DFT results

compound; symmetry; case; theory; remark; result
1L-MoS2 after S → F exchange of 5.7 S per nm²; -; removal of one surface atom as SF4(g), cell area 1.40 nm²; RPBE//r²SCAN+rVV10; "not checked against measurements; a rebuilt layer, which a real surface needn't reach; an upper bound"; E_rem, lowest value among the sites found, any ligands sourced from the surface 10.24 eV
step H2* + Cl* → HCl* + H* on the (0001) facet of Ru; -; -; harmonic transition-state theory on rev-vdW-DF2; "this method missed its lab check on barriers; probably too high; only an estimate, as no saddle converged"; "log10(k_f/s⁻¹) at 200 °C, per site at unit coverages -1.1; log10(k_f/s⁻¹) at 300 °C, per site at unit coverages 1.7; log10(k_f/s⁻¹) at 400 °C, per site at unit coverages 3.6; log10 k_b (s⁻¹ per site, unit coverages) at 300 °C 12.1"
Si(001)-(2×1) with all other surface sites capped by H; -; "reaction GeCl4(g) → GeCl3* + Cl* (dissociative adsorption; GeCl3 goes to the Ge atom and Cl to the Si atom) at the two atoms of one dimer (bare Si and bare Ge), surface supercell of 2.36 nm²"; transition-state theory on RPBE//r²SCAN+rVV10; r2SCAN+rVV10 missed its lab check on barriers; "log10 of the rate in s⁻¹ per unoccupied site for gas-phase reactant at 1 Torr crossing the barrier at 400 °C -1.8; log10 of the rate in s⁻¹ per unoccupied site for gas-phase reactant at 1 Torr crossing the barrier at 600 °C -0.9; log10 of the rate in s⁻¹ per unoccupied site for gas-phase reactant at 1 Torr crossing the barrier at 800 °C -0.3; log10 of the rate in s⁻¹ per unoccupied site for gas-phase reactant at 1 Torr crossing the barrier at 1000 °C 0.1"
fluorinated (110) face of rutile-phase SnO2 with, per square nanometer, 4.7 terminal and 4.7 bridging fluorine atoms and an additional 1.6 adsorbed HF; -; reaction HF(g) → HF(surface, split or whole), cell area 1.29 nm²; rev-vdW-DF2//r²SCAN+rVV10; "not checked against measurements; sensitive to the slab's thickness"; "mean energy of reaction for building up this coverage from zero -0.34 eV; average reaction energy from 0.8 per nm² to this coverage -0.35 eV"
α-cristobalite SiO2 (101) with silanol number α_OH = 4.9 nm⁻² (single silanols); -; "Hf atom (in C11H13Hf; bonded to 11 C, and to O of the surface) of the adsorbed product of the step O-H* + HfCp2Me2 → O-Hf(C5H5)2Me* + CH4, coverage = 0.61/nm2"; PBEsol ΔSCF on r²SCAN+rVV10 geometries; "not checked against measurements; the product may have lower forms; less sure for a transition metal in a compound"; core-level Hf 4f7/2 binding-energy shift (relative to Hf bonded to 12 C in gaseous HfCp2Me2) 0.47 eV
InGaZnO4 in the amorphous phase; -; "O atom (bonded to 3 In and 1 Ga; 3.33 Å from the defect) at an O vacancy (charge 0; the missing O was bonded to 1 In, 2 Ga and 1 Zn; nearest metals In at 1.6 Å, Zn at 2.0 Å, Ga at 2.3 Å, Ga at 2.5 Å and Ga at 2.8 Å)"; r²SCAN; "such values missed their lab check; a learned potential made the glass"; "¹⁷O NMR quadrupolar coupling parameter C_Q 1.72 MHz; electric field gradient asymmetry parameter 0.28"
isolated slab with 5 metal-atom layers built from bulk antipolar Pbca ZrO2 in the (100) orientation; -; indices defined for lattice constants 10.1, 5.3, 5.1 Å, nothing adsorbed; one-shot HSE06 on r²SCAN+rVV10 orbitals and geometries; "not checked against measurements; it may have no barrier to the lower form; only metastable; the k-mesh can miss a band edge"; "electron affinity E_ea of the termination with the higher vacuum energy, using the bulk conduction band edge 2.94 eV; electron affinity χ of the lower-E_vac face, referenced to the bulk conduction band minimum 2.87 eV"
β-Ga2O3; C2/m; interstitial C atom, net spin moment: 1 μB for charge +3, 0 μB for charge +2, metastable defect configuration for charge +3; r²SCAN; "one charge is never the lowest (negative U); this method missed its lab check"; "trap level E_t − E_v (3+/2+) 0.15 eV; trap depth E_c − E_t (3+/2+) 2.87 eV"
surface reaction SiBr3N(CH3)2* → N(CH3)2* + SiBr3* on the Si termination of TiSi(210) indexed with b < c < a; -; -; r²SCAN+rVV10//rev-vdW-DF2; the same calculation in rev-vdW-DF2 missed its lab check; "energy barrier for the surface reaction from the adsorbed initial state 1.41 eV; E_TS − E(gas-phase reactant) 0.37 eV"
an isolated pair of neutral Fe and Y atoms; -; lowest electronic state found, relative to the separate atoms; scalar-relativistic MP2; not checked against measurements; "two-body interaction energy at 0.25 Å separation 10363.8 eV; two-body interaction energy at 0.3 Å separation 6849.7 eV; two-body interaction energy at 0.7 Å separation 528.8 eV; two-body interaction energy at 0.8 Å separation 293.1 eV; two-body interaction energy at 0.9 Å separation 166.2 eV; two-body interaction energy at 1 Å separation 96.05 eV"
gas-phase reaction HfI4 + HOSiH2OSiH2OH → Hf(OSiH2OSiH2OH)I3 + HI; -; "path: proton relay through the neighboring OH; second reactant: a molecular model of a pair of neighbouring silanols; surface modeled: silica"; PBE0-D3(BJ)//ωB97X-D3(BJ); "not checked against measurements; the direct proton transfer may be lower"; ΔH_TS (298 K, singlet, step 2 of 2, vs. separated reactants) -63.9 kJ/mol
CH3CH2OH* dissociation to CH3CHOH* + H* on Cl/Rh(111) with 6.0 Cl atoms/nm²; -; A = 1.01 nm²; rev-vdW-DF2; "this method missed its lab check on clean surfaces' barriers; any barrier to entering the layer is left out"; E_TS − E(gas-phase reactant) -0.04 eV